First-principles data

We ran PBE+D3(BJ) on a 2D form of TiSn2S6 in No. 12 (2 layers) and found that its cleaving energy is 0.37 J m-2.
When a (010)-oriented film of PtZnGa8 (about 12 Å thick (on the ordered crystal's own axes), with Al for the outermost Ga) is calculated with GGA-PBE, the average nearest-neighbor distance is 2.536 angstrom, the vertical distance between the top and bottom atoms is 8.561 angstrom and the substituent–host NN distance in the slab is 2.504 angstrom.
When the (100) surface of Ru2GeSi in P21 (9.5 Å film) is calculated with vdW-DF-cx, the vacuum work function is 4.59 eV.
We ran SCAN on TiW2MoSe4Te3S in No. 6 and found that its DOS near EF (about ±0.4 eV) is 0.284 states/eV per atom.
When Nb substituting for W in WMoO6 in P4/nmm (1 in 4) is calculated with GGA-PBEsol, the cell parameter a is 5.322 angstrom, the length of lattice vector c is 7.961 angstrom, the average of the 5 shortest interatomic distances from the doping site is 1.925 angstrom and the per-atom volume change ΔV/V0 is 1.041 %.
We ran DFT-LDA on a (11-20) slab of lanthanum yttrium oxide in No. 156 (3.8 Å film) and found that its E_vac − E_CBM is 1.76 eV.
We ran r2SCAN meta-GGA on gallium substituting for tin (GaSn) in La5Sn3 in No. 193 (8.33% Ga) and found that its DOS near EF (about ±0.4 eV) is 0.902 states/eV per atom.
When ordered W0.375Mo0.625N in No. 6 is calculated with r2SCAN meta-GGA, the cell parameter a is 4.930 angstrom, the b lattice parameter is 2.839 angstrom and the length of lattice vector c is 11.46 angstrom.
When lithium aluminum selenide in No. 122 is calculated with RPBE, the volume is 24.6 Å³/atom.
When phosphorus substituting for selenium (PSe) in ordered MgSe0.25Te0.75 in No. 115 (1 in 4) is calculated with PET-OMat-S (machine-learned potential), the energy of substitution is 2.00 eV.
When the (010) surface of GaAl3N4 in Cm (4.7 Å film) is calculated with PET-OMAD-S (machine-learned potential), the E_surf is 2.29 J m-2.
We ran PBE+D3 on a 2D form of Sb2OTe2 in No. 12 (1 layer) and found that its ionization potential is 4.19 eV.
When the (010) surface of Ag2Cu3Al5 in C2/m (6.2 Å film) is calculated with GGA-PBEsol, the vacuum work function is 4.64 eV.
We ran DFT-LDA on PdZnAl4 in No. 97 and found that its DOS near EF (about ±0.2 eV) is 0.365 states/eV per atom.
When a 2D form of ZrSnSe4 in No. 10 (2 layers) is calculated with PBE+D3(BJ), the average nearest-neighbor distance is 2.694 angstrom, the vertical distance between the top and bottom atoms is 9.312 angstrom and the avg. interlayer spacing is 6.099 angstrom.
When arsenic substituting for silicon (AsSi) in ordered TiSi0.5Ge0.5 in No. 47 (1 in 8) is calculated with GGA-PBE, the DOS near EF (about ±0.4 eV) is 0.653 states/eV per atom.